reaction Al(hfac)(CH3)* → Al(hfac)* + CH3* on Rh(111), hfac: hexafluoroacetylacetonate by RPBE//rev-vdW-DF2 (remark: this method puts whole depositions too far uphill) => ΔE_rxn (species adsorbed separately) 0.77 eV